First-principles data

formula  space group  system  method  remark  result
TaW3(101) slab  Immm, orthorhombic  W-terminated, with Ta beneath  r²SCAN  -  work function Φ 3.92 eV
Ce2NCl3(110) slab  Ibam, orthorhombic  terminated by a half-occupied layer of Cl, with Cl beneath  r²SCAN+U  -  surface energy γ 0.36 J/m2
InGa7As8  F-43m, cubic  As_In defect  r²SCAN with HSE06 band edges  further charges may be stable  (+1/+2) level relative to the valence band maximum 0.44 eV; (+1/+2) level's depth below the conduction band minimum 0.62 eV
ZrAl8C7  R-3m  dilute Si solute  r²SCAN  it replaces Al  dissolution enthalpy under solute-saturated conditions -0.54 eV; ΔV on adding the solute -5.3 Å³ per solute atom
rock-salt ScN  -  Si_N defect, growth conditions giving the lowest defect formation energy  r²SCAN with HSE06 band edges  further charges may be stable  energy of defect formation with the Fermi level at the gap centre 5.25 eV
Sc2O3  Ia-3  F migration by the vacancy mechanism, bixbyite, on O's site, paired with a vacancy of O, charge +1  r²SCAN  At the highest saddle the closed shell isn't the lowest electronic state  migration barrier in all three dimensions 2.42 eV; highest solute-jump saddle-point energy E_sp 2.16 eV
Pd4S  P-421c  dilute O solute on S's site  r²SCAN  -  dissolution enthalpy under solute-saturated conditions 2.01 eV; ΔV on adding the solute -5.6 Å³ per solute atom
Hf3Ga2Sb(010) slab  Pbcm, orthorhombic  Hf-terminated, with Sb beneath  r²SCAN  -  tensile surface stress τ averaged over in-plane directions 1.8 N/m
Ba2InO3F  P4/nmm, tetragonal  Mg_In defect  r²SCAN with HSE06 band edges  further charges may be stable  number of singly occupied orbitals in the 0 charge state 1; number of singly occupied orbitals in the -1 charge state 0.00
CaZr0.25Rh0.75O3  Pnma, orthorhombic  random alloy  r²SCAN  -  mixing energy 13.1 meV atom⁻¹; solid-solution interaction parameter W 0.351 eV per shared site; net spin magnetic moment per atom 0.15 μ_B/atom; volumetric mass density 5.35 g cm⁻³; V/V_Vegard − 1 0.1 %
SnTe  Pnma, orthorhombic  V_Te defect  HSE  further charges may be stable  (0/+2) level relative to the valence band maximum 0.31 eV; (0/+2) level's depth below the conduction band minimum 0.16 eV
matlockite-type BaClF  P4/nmm  (100) surface, ending in half a plane of BaClF over BaClF  r²SCAN  -  surface energy γ 0.54 J/m2